formula & space group & system & method & remark & work function Φ [eV] & experiment \\
\hline
InIr$_{2}$W & P4/mmm, #123 & (1 1 0) slab, 12.1 Å film & hybrid DFT (HSE06) & - & 4.64 & - \\
Ca2Ni & Cmcm & (100) surface, 8.3 Å film & DFT (r2SCAN) & - & 2.75 & - \\
In$_{5}$P$_{2}$Sb$_{3}$ & Immm, #71 & (0 1 0) slab, 11.5 Å film & DFT-LDA & - & 4.60 & - \\
Au$_{6}$Ba$_{2}$Sr & P6/mmm, #191 & (10-10) slab, 14.3 Å film & DFT (PBEsol) & - & 3.28 & - \\
stage-2 lithiated graphite (C$_{12}$Li) & - & two-dimensional crystal, 1 layer & r2SCAN+D4 & - & 3.29 & - \\
Y2FeCo3 & P63/mmc & (10-10) surface, 4.4 Å film & DFT (PBEsol) & - & 2.91 & - \\
PtFeO2 & - & (11-20) film, about 8 Å thick (on the ordered crystal's own axes), with Cr for the outermost Fe & HSE03 & doubtful: this k-mesh is coarse for a metal & 4.10 & - \\
C40 Si$_{2}$Ti & - & (0001) slab, 10.9 Å film & DFT (PBEsol) & - & 3.77 & Si2Ti (Fddd): work function = 3.95 eV \\
WC-type HfS & - & (11-20) slab, 11.7 Å film & DFT (r2SCAN) & - & 3.58 & - \\
Ta5W6Mo & Immm & (001) surface, 20.3 Å film & DFT-LDA & - & 4.56 & - \\
Au$_{4}$Si & - & (110) slab, about 8 Å thick & hybrid DFT (HSE06) & doubtful: this k-mesh is coarse for a metal & 4.44 & - \\
BaFe$_{2}$H$_{6}$ & P6/mmm, #191 & (10-11) slab, 9.2 Å film & hybrid DFT (HSE06) & - & 3.58 & - \\